Simulation summary

## Ru(0001)-(2×2) with 0.25 ML of O in hcp sites, Ru atom (bonded to 7 C, and to 3 Ru of the surface) of intact adsorbed tricarbonyl(1,3-cyclohexadiene)ruthenium, coverage = 0.99/nm2
PBEsol ΔSCF on r2SCAN+rVV10 geometries results
remark: its lab check passed, but had no case like this; less sure for a transition metal in a compound
Ru 3d5/2 core-level binding energy (CLBE, Fermi-level reference, aligned to one measured peak): 280.61 eV
Ru 3d5/2 binding energy shift relative to the substrate peak: 0.61 eV